Calculations on Sn3PtS7Te (space group R3m) with evGW0@r2SCAN yield a calculated direct gap E_g,dir of 1.190 eV.